First-principles data

triclinic Al7ScMg5Si5N18 in P1 was studied in r²SCAN, of the electrons alone, at long wavelengths, where its refractive index equals 2.072.
Within r²SCAN, of the electrons alone, at long wavelengths, CdGeN2 in Pna21 is found to have a refractive index of 2.471 and a birefringence of 0.040.
Within r²SCAN, of the electrons alone, at long wavelengths, antiperovskite lithium oxybromide is found to have a refractive index of 1.831 and a birefringence of 0.000.
Within r²SCAN, of the electrons alone, at long wavelengths, rhombohedral HfCaSr3O6 in R-3c is found to have a refractive index of 1.914 and a birefringence of 0.053.
rhombohedral ScLiS2 in R-3m was studied in r²SCAN, of the electrons alone, at long wavelengths, where its refractive index equals 2.481 and its birefringence equals 0.338.
LaTmO3 in Pnma was studied in r²SCAN, of the electrons alone, at long wavelengths, where its refractive index equals 2.064 and its birefringence equals 0.055.
Within r²SCAN, of the electrons alone, at long wavelengths, cubic lithium tetrahydroberyllate (Li2BeH4) in Fd-3m is found to have a refractive index of 1.920 and a birefringence of 0.000.
Within r²SCAN, of the electrons alone, at long wavelengths, monoclinic SnCa2GeTe4 in Cm is found to have a refractive index of 3.750 and a birefringence of 0.634.
Within r²SCAN, of the electrons alone, at long wavelengths, orthorhombic Cu2CsI3 in Cmcm is found to have a refractive index of 1.998 and a birefringence of 0.111.
Within r²SCAN, of the electrons alone, at long wavelengths, rhombohedral ReMoCsO7 in R3 is found to have a refractive index of 1.674 and a birefringence of 0.027.
monoclinic lithium carbonate was studied in r²SCAN, of the electrons alone, at long wavelengths, where its refractive index equals 1.528 and its birefringence equals 0.142. In the lab, Li2CO3 (C2/c) shows a refractive index of 1.43 (monoclinic, at 589 nm, lower of two listed values).
hexagonal ZrSrN2 in P63/mmc was studied in r²SCAN, of the electrons alone, at long wavelengths, where its refractive index equals 2.950 and its birefringence equals 0.054.
CsLi2(OH)3 in P21/m was studied in r²SCAN, of the electrons alone, where its refractive index equals 1.598 and its birefringence equals 0.009.
monoclinic Al2Be2S5 in C2 was studied in PBEsol, of the electrons alone, where its refractive index equals 2.318 and its birefringence equals 0.008.
Within r²SCAN, of the electrons alone, at long wavelengths, Na3CuSn2S6 in P63 is found to have a refractive index of 2.544 and a birefringence of 0.568.
Cd2Ti3O8 in C2/m was studied in r²SCAN, of the electrons alone, at long wavelengths, where its refractive index equals 2.250 and its birefringence equals 0.246.